First-principles data

PBEsol gives the (11-20) surface of Ga4AlSb5 in R3m (4.3 Å film) a CBM depth below vacuum of 3.87 eV. PBEsol gives the (110) surface of Ni2GeSi in Pmm2 (6.9 Å film) (remark: doubtful: it includes the strain energy of another functional's geometry) a surface energy γ of 1.19 J m⁻². PBEsol gives divanadium nitride(110) surface in I4_1/amd (5.6 Å film) a vacuum work function of 3.67 eV. rev-vdW-DF2 predicts that MoVS4 in P-6m2 has a near-Fermi-level density of states (DOS, window half-width ≈ 0.4 eV) of 0.320 states/eV per atom, a spin polarisation of the electronic states near the Fermi level of -15.50 % and a highest spin moment of any atom of 0.643 μB.